Simulation summary

Li_Nb substitutional defect in amorphous Ni$_{60}$Nb$_{40}$, site-averaged
functional: RPBE on r2SCAN geometries
remark: not checked against measurements; a learned potential made the glass; only 2 sites gave a value; sites were chosen for an easy hop of the host's atom
binding energy to a neighbouring Nb vacancy (positive if they attract): -0.04 eV
barrier to hop into a neighbouring Nb vacancy: 0.30 eV

Cu on Nb's site in amorphous NbN, mean over sites
functional: RPBE on r2SCAN geometries
remark: not checked against measurements; a learned potential made the glass; some hops differ from the host atom's; only 1 site gave a value; sites were chosen for an easy hop of the host's atom
binding energy to a neighbouring Nb vacancy (positive if they attract): -0.08 eV

Ta on Nb's site in amorphous Ni60Nb40, mean over sites
functional: PBEsol on r2SCAN geometries
remark: not checked against measurements; a learned potential made the glass; only 2 sites gave a value; sites were chosen for an easy hop of the host's atom
binding energy to a neighbouring Nb vacancy (positive if they attract): 0.00 eV
barrier to hop into a neighbouring Nb vacancy: 0.97 eV